{"formula": "SrLa2SnO6", "sg": "P21/c", "case": "(001) surface, 12.0 Å film", "xc": "DFT (r2SCAN)", "electron affinity [eV]": 2.75}
{"formula": "monoclinic IrSbP(010) slab", "sg": "No. 14", "case": "film thickness 6.2 Å", "xc": "sX-LDA", "electron affinity [eV]": 4.68}
{"formula": "Mo2S2SeTe", "sg": "C2/m", "case": "sheet, 1 layer", "xc": "r2SCAN+rVV10", "remark": "doubtful", "electron affinity [eV]": 3.73}
{"formula": "trigonal CaMgCu2P2(11-20) slab", "sg": "No. 164", "case": "film thickness 5.9 Å", "xc": "DFT-PBEsol", "electron affinity [eV]": 3.94}